formula  space group  system  theory  remark  result
Rb2Pt4SeS5  Cm  -  PBEsol  doubtful: two programs disagree under PBEsol  directional harmonic mean hole mass ⟨1/mh*⟩⁻¹ 2.040 m_e
GeS2  No. 122  ε_biax = +2% in the (100) plane  r2SCAN  -  electron band mass 0.93 m_e
GeSnO2Cl2  No. 99  -  LDA  -  near-Fermi-level density of states (DOS, window half-width ≈ 0.2 eV) 0.447 states/eV per atom
Cd3Zn4SSe6  No. 8  -  r2SCAN  -  electron band mass 0.12 m_e
MgGeN2  No. 8  -  PBEsol  -  ΘD (elastic) 618.9 K
BaCuZn2  No. 63  -0.75% strain applied along the [100] axis  LDA  -  near-Fermi-level density of states (DOS, window half-width ≈ 0.2 eV) 0.484 states/eV per atom
Y5Zr3N8  No. 166  -  PET-MAD-S 1.6 (machine-learned potential)  -  lowest zone-center optical phonon frequency (negative if imaginary) 140.0 cm^-1
ZrSeTe  No. 2  with the lattice vectors of ReSeTe  mTASK  -  near-Fermi-level density of states (DOS, window half-width ≈ 0.4 eV) 0.306 states/eV per atom